With r²SCAN, we obtain for a neutral S monovacancy (VS) (site 2 of 8) in WTiMo₂S₈ [P3m1, No. 156] (calculated in a cell of 36 atoms) a density of states within about 0.4 eV of the Fermi level of 0.181 states/eV per atom.

Calculations on a neutral Ga-on-Te antisite (GaTe) in CuGa₂Te₄ [I4̄2m, No. 121] (calculated in a cell of 35 atoms) with r²SCAN yield a density of states within about 0.4 eV of the Fermi level of 0.368 states/eV per atom.

Calculations on MnNi₃ [I4/mmm, No. 139] with GGA-PBEsol (remark: not the ground state) yield a density of states within about 0.4 eV of the Fermi level of 1.564 states/eV per atom and a largest spin moment on one atom of 2.685 μB. When MnNi3 (phase not stated) is measured, the ordered moment is 3.2 μB (for Mn, ordered alloy, approximate, neutron diffraction and magnetization).

With GGA-PBEsol, we obtain for a neutral N vacancy in BaPdN [P42/mmc] (24-atom cell) a density of states within about 0.4 eV of the Fermi level of 0.528 states/eV per atom.

Calculations on a P-for-Pt substitution (PPt) in PtTe [R3̄m, No. 166] (1-in-14 replacement) with HSE yield a density of states within about 0.4 eV of the Fermi level of 0.393 states/eV per atom.

With SOGGA, we obtain for Sc₄RhPd₂Ga [R3̄m, No. 166] a density of states within about 0.4 eV of the Fermi level of 0.634 states/eV per atom.

With rVV10, we obtain for a neutral Se monovacancy (VSe) (site 3 of 4) in TaSn₂S₂Se₄ [P3m1, No. 156] (calculated in a cell of 36 atoms) a density of states within about 0.4 eV of the Fermi level of 0.342 states/eV per atom.

With GGA-PBEsol, we obtain for a Sn-for-Ti substitution (SnTi) in Ti₃N [R3̄c, No. 167] (1-in-24 replacement) a density of states within about 0.4 eV of the Fermi level of 0.782 states/eV per atom.

With r2SCAN+SOC, we obtain for a Ta-for-Hf substitution (TaHf) in HfNbZn₂ [P4/mmm, No. 123] (1-in-8 replacement) a density of states within about 0.4 eV of the Fermi level of 0.546 states/eV per atom.

Calculations on Cu₆As₂PS₇ [Pm, No. 6] (long dopant–dopant distance) with GGA-PBEsol yield a density of states within about 0.4 eV of the Fermi level of 0.315 states/eV per atom and an interaction energy of the pair (negative for attraction) of -0.069 eV.

Calculations on Zr₃Nb₃Pt₂ [R32, No. 155] with r²SCAN yield a density of states within about 0.4 eV of the Fermi level of 0.715 states/eV per atom.

With GGA-PBEsol, we obtain for a neutral Ni vacancy in LaScNi4 [F-43m] (24-atom cell) a density of states within about 0.4 eV of the Fermi level of 0.733 states/eV per atom.

Calculations on PdAu₅Cu₄ [Cmmm, No. 65] with HSE yield a density of states within about 0.4 eV of the Fermi level of 0.209 states/eV per atom and an energy of mixing from Au3Cu2 and Pd3Cu2 in the I4/mmm structure of -34.73 meV/atom.

Calculations on a neutral Ir-on-Ge antisite (IrGe) (site 3 of 3) in Ir₅Ge₇ [I4mm, No. 107] (calculated in a cell of 36 atoms) with GGA-PBEsol yield a density of states within about 0.4 eV of the Fermi level of 0.403 states/eV per atom.

Calculations on TiPt₂S₂Se₄ [P3̄m1, No. 164] with vdW-DF2 (remark: doubtful: the average over energy may be far from the value at the Fermi level itself, and can even change the other way) yield a density of states within about 0.4 eV of the Fermi level of 0.331 states/eV per atom.

With r2SCAN+SOC, we obtain for TiIrSi [P31m, No. 157] (remark: doubtful: the average over energy may be far from the value at the Fermi level itself, and can even change the other way) a density of states within about 0.4 eV of the Fermi level of 0.580 states/eV per atom.

With rMS-RPBEl, we obtain for a neutral Co monovacancy (VCo) (next to 5 Co and 7 Ni) in CoNi [Pmmn, No. 59] (calculated in a cell of 24 atoms) a density of states within about 0.4 eV of the Fermi level of 0.905 states/eV per atom, a spin polarisation near the Fermi level of -66.62 %, a net spin moment of the cell of 28.19 μB and a largest spin moment on one atom of 1.944 μB.

Calculations on a Cd-for-Co substitution (CdCo) in CsCl-type cobalt monosilicide [Pm3̄m, No. 221] (1-in-16 replacement) with r2SCAN+rVV10 yield a density of states within about 0.4 eV of the Fermi level of 0.505 states/eV per atom, a spin polarisation near the Fermi level of -55.89 %, a net spin moment of the cell of 12.05 μB and a largest spin moment on one atom of 0.940 μB.

With HSE, we obtain for a neutral N vacancy (site 3 of 4) in Al3N2As [P3m1] (36-atom cell) a density of states within about 0.4 eV of the Fermi level of 0.144 states/eV per atom.

With optB88-vdW, we obtain for neutral B at an interstitial site (Bᵢ) in BaPdSb₂ [P2₁/m, No. 11] (calculated in a cell of 32 atoms) a density of states within about 0.4 eV of the Fermi level of 0.435 states/eV per atom.

With BLYP, we obtain for La₆RhCo [R3̄, No. 148] a density of states within about 0.4 eV of the Fermi level of 1.270 states/eV per atom.

Calculations on Ca₂MgAu₃Al₄ [P4̄m2, No. 115] with GGA-PBEsol yield a density of states within about 0.4 eV of the Fermi level of 0.500 states/eV per atom.

Calculations on a neutral Fe monovacancy (VFe) (next to 2 Co, 2 Fe, 6 Ni and 2 Pt) in Fe₃CoPtNi₃ [Fmmm, No. 69] (calculated in a cell of 32 atoms) with r²SCAN yield a density of states within about 0.4 eV of the Fermi level of 0.628 states/eV per atom, a spin polarisation near the Fermi level of -58.56 %, a net spin moment of the cell of 51.15 μB and a largest spin moment on one atom of 3.205 μB.

Calculations on a neutral Au monovacancy (VAu) (next to 3 In and 6 Mg) in MgAuIn [P6̄2m, No. 189] (calculated in a cell of 27 atoms) with GGA-PBEsol yield a density of states within about 0.4 eV of the Fermi level of 0.323 states/eV per atom.